DFT results

AlBPSb (R3m) / MACE-MPA-0 (machine-learned potential) / volume 20.0 Å³ per atom
AsNa3S2Se2 (P2_1) / DFT-PBEsol / density 3.324 g/cm³ / mean distance to the nearest neighbour 2.490 Å / lattice constant a 7.160 Å / lattice constant b 7.122 Å / lattice constant c 7.173 Å / β of the conventional cell 91.96 °